Within DFT-PBE, a (0001)-oriented slab of Pb (around 15 angstroms thick, outermost lead swapped out for tin) is found to have an electronic density of states near the Fermi level (within about 0.2 eV) of 0.645 states/eV per atom.

ordered Cd0.5Zn0.5Se (Cm, #8) was studied in Stillinger-Weber (force field), where its volume equals 25 A^3/atom.

An atomically thin sheet of Janus PtSSe (thickness 1 layer) was studied in PBE+D3(BJ), where its energy of cleavage equals 0.7 J/m².

An atomically thin sheet of TaMoSe4 (Cm, #8) (thickness 1 layer) was studied in PBE+D3(BJ), where its electron work function equals 5.4 eV.